## a-In–Ga–Zn–O with cation ratio In:Ga:Zn = 5:1:6, O atom (bonded to 3 In and 1 Ga; to 2 In and 1 Ga without the defect; 3.46 Å from the defect) at interstitial H (charge +1; as a hydroxyl; nearest metals Zn at 2.5 Å, In at 2.5 Å, Ga at 2.6 Å, Zn at 2.7 Å and Zn at 3.0 Å)
DFT (r2SCAN) results
remark: such values missed their lab check; a learned potential made the glass; includes a lasting rearrangement of the glass
¹⁷O quadrupole coupling constant (C_Q): -3.69 MHz
EFG asymmetry parameter η: 0.38

## Ru(0001), with a full layer of H in fcc hollows, O atom (in OH; bonded to H, and to 3 Ru of the surface) of reacted atomic O (turned into OH (with H from the slab, on Ru)), coverage 0.99 per nm²
PBEsol ΔSCF on r2SCAN+rVV10 geometries results
remark: other products may be lower
O 1s binding energy (referenced to the Fermi level, calibrated to one measured line): 531.60 eV

## a-Al<sub>2</sub>O<sub>3</sub> surface terminated by OH (7.2 nm⁻²), with Ru(dmbd)(CO)<sub>2</sub> chemisorbed through loss of CO from Ru(dmbd)(CO)<sub>3</sub>, H2 adsorbed, A = 1.11 nm² per cell
HSE06-D3(BJ)//r2SCAN+rVV10 results
remark: not checked against measurements; one patch of a glass that a learned potential made; the slab has a lower form
molecular adsorption energy, E(surface + molecule) − E(surface) − E(molecule): -0.13 eV

## (101)-oriented alpha-cristobalite SiO<sub>2</sub> with a silanol number of 4.9 OH/nm2 (all single silanols), reaction O-GaMe2* + O → O-GaMe(CH2)* + OH (hydrogen abstraction by a radical; following O-H* + GaMe3 → O-GaMe2* + CH4; the grafted Ga is bonded to one O and one OH of the surface), in-plane supercell area of 1.63 nm²
RPBE//r2SCAN+rVV10 results
remark: not checked against measurements
activation energy from the adsorbed state: 0.15 eV
transition-state energy relative to the separated reactants: -0.14 eV
reverse barrier from the adsorbed products: -0.08 eV
effective activation barrier E<sub>eff</sub> (maximum height of any state above any preceding state, desorption included): 0.22 eV

## CH<sub>3</sub>CH<sub>2</sub>O(a) → CH<sub>3</sub>CHO(a) + H(a) on the Mo(110) facet
r2SCAN+rVV10//rev-vdW-DF2 results
remark: the same calculation in rev-vdW-DF2 missed its lab check
energy barrier for the surface reaction from the adsorbed initial state: 0.82 eV

## amorphous InGaZnO4 of low density (5.24 g/cm³), O atom (bonded to 1 In and 2 Ga at 1.84 to 2.10 Å), defect-free, quenched sample 7
HSE06 on r2SCAN geometries results
remark: such values missed their lab check; a learned potential made the glass
¹⁷O quadrupole coupling constant (C_Q): 5.01 MHz

## diamond (carbon), Li<sub>i</sub>
DFT (r2SCAN) results
shortest Li–C bond length, q = 0: 1.62 angstrom

## H⁻ production by DEA to gas-phase AsH<sub>2</sub>I with AsHI as the neutral fragment
ωB97M-V//ωB97X-D3(BJ) results
remark: not checked against measurements
thermodynamic threshold (T = 0 K): 2.15 eV